{"formula": "OH-terminated α-cristobalite SiO2(101) with 4.9 OH nm⁻² as single silanols", "case": "reaction Ge-O-H* + SiH3(NiPr2) → Ge-O-SiH3* + HNiPr2 (next cycle's ligand exchange; following O-H* + GeCl4 → O-GeCl3* + HCl and then O-GeCl3* + H2O → O-GeCl2(OH)* + HCl and then O-GeCl2(OH)* + H2O → O-GeCl(OH)2* + HCl and then O-GeCl(OH)2* + H2O → O-Ge(OH)3* + HCl; the grafted Ge is bonded to one O of the surface), 1.63 nm² cell", "xc": "HSE06-D3(BJ)//r2SCAN+rVV10", "remark": "r2SCAN+rVV10 missed its lab check on barriers; a higher saddle may lie on the way; the saddle covers only a later part of the step", "largest minimum-to-saddle energy rise [eV]": 0.29, "transition state energy ETS referenced to the non-interacting reactants [eV]": -0.64, "overall barrier for reaction and desorption, taken as the largest uphill energy difference from any earlier to any later state [eV]": 0.67}